Simulation summary

Crystal; Space group; Theory; Average QTAIM atomic volume of Mg [Å3]; Average QTAIM atomic volume of Pd [Å3]; Average QTAIM atomic volume of Cu [Å3]
Mg3Pd4Cu; R-3m; DFT (r2SCAN); 5.3; 22.6; 12.8